DFT results

r2SCAN gives La3NiPt [P21/m] a net μ_spin (SOC) of 0.13 μB per formula unit.

r2SCAN predicts that Nb2Ru3In [P4/mmm] has a mean Bader basin volume V_Bader of Nb of 12.9 Å³, a mean Bader basin volume V_Bader of Ru of 18.2 Å³ and a mean Bader basin volume V_Bader of In of 15.8 Å³.